When 4H-silicon carbide (-0.5% biaxial strain in the (10-10) plane) is calculated with PET-MAD-S 1.6+D3(BJ) (machine-learned potential), the energy relative to the unstrained cell is 0.890 meV/atom and the mean in-plane stress, positive in tension is -2.706 GPa. We ran r2SCAN on BaSr₂VO₅ (barium strontium vanadium oxide) [I4/mcm, no. 140] and found that its net moment is 0.00 μB per atom. When chromium difluoride (CrF₂) [P2₁/c, no. 14] is calculated with r2SCAN0, the net moment is 1.33 μB per atom. When Sn₂GeSi₅ [P3m1, no. 156] is calculated with SevenNet-l3i5 (machine-learned potential), the shear modulus (Hill average) is 29.65 GPa, the Young's modulus (Hill average) is 76.00 GPa, the elastic constant C11 is 99.03 GPa, the elastic constant C12 is 39.80 GPa, the elastic constant C13 is 33.20 GPa and the elastic constant C33 is 112.2 GPa. When PbBi [C2/m] is calculated with PBEsol, the density of states within about 0.2 eV of the Fermi level is 0.542 states/eV per atom. We ran PBEsol on TaNb₆N₇ (tantalum niobium nitride) [R3̄, no. 148] (at 6 GPa) and found that its volume is 10.3 Å³ per atom. We ran SCAN on fcc thallium metal (remark: doubtful) and found that its energy relative to the hcp structure is 22.56 meV/atom. We ran r2SCAN on In₅GaAs₆ (indium gallium arsenide) [P4̄m2, no. 115] (at 1.5 GPa) and found that its change in volume is -2.348 %. We ran revTPSS on CaPd₂Ge₂ (calcium palladium germanide) [I4/mmm, no. 139] (at 8 GPa) and found that its density of states within about 0.2 eV of the Fermi level is 0.517 states/eV per atom. We ran r2SCAN on a sheet of Bi3SbSe3Te3 (remark: doubtful) and found that its ionization potential is 5.55 eV. When strontium plumbate (SrPbO₃) [Pm3̄m, no. 221] is calculated with PBEsol, the longitudinal speed of sound in a polycrystal is 5.263 km/s, the transverse speed of sound in a polycrystal is 2.911 km/s and the elastic Debye temperature is 391.1 K. We ran PBE on CaMnSnO4 [Imma] (+1% uniaxial strain along [100]) (remark: doubtful) and found that its density of states within about 0.4 eV of the Fermi level is 0.089 states/eV per atom and its spin polarisation near the Fermi level is 60.76 %. We ran MACE-MPA-0 (machine-learned potential) on MgZnO₂ (magnesium zinc oxide) [R3̄m, no. 166] and found that its volume is 9.9 Å³ per atom. We ran GFN1-xTB (tight binding) on Ga3AlN4 [P-43m] (-2% biaxial strain in the (001) plane) and found that its energy relative to the unstrained cell is 4.819 meV/atom and its mean in-plane stress, positive in tension is -3.076 GPa. When Pt₂PdNiSi₄ (platinum palladium nickel silicide) [Pm, no. 6] (at 8 GPa) is calculated with PBE, the volume is 13.9 Å³ per atom. When a free-standing 2D crystal of cadmium(II) bromide (CdBr₂) (on the lattice of CdCl2) is calculated with PBEsol, the mean distance to the nearest neighbour is 2.740 Å, the height between the outermost atoms is 3.270 Å and the mean distance from the Br site to its 3 nearest neighbours is 2.740 Å.